Calculations on BaSrHgAs₂ (space group Cmc2₁, #36) (on the lattice of BaSrHgP2) with r2SCAN0+SOC yield a theoretical band gap of 1.5 eV.
Calculations on ordered Ga₂Te₁.₅Se₁.₅ (space group P1, #1) with PET-OMat-S (machine-learned potential) yield a K0 of 22 GPa.
With DFT-PBEsol, we obtain for BaSrTiNbO₆ (space group F-43m, #216) a V/N of 13 Å^3/atom.
Calculations on w-BN (space group P63mc) (+2.25% shear strain between [11-20] and [1-100]) with PET-OMat-S (machine-learned potential) yield a lowest zone-centre optic mode frequency (negative when imaginary) of 452.7 1/cm.